DFT results

Ti6CO2 (space group P-31m); DFT-PBEsol (remark: without LO-TO splitting); maximum zone-center phonon frequency (no LO-TO splitting): 648 cm⁻¹
Bi<sub>3</sub>Se<sub>4</sub> (space group R-3m, #166), P = 2 GPa; r²SCAN+D3(BJ); volume change: -4.949 %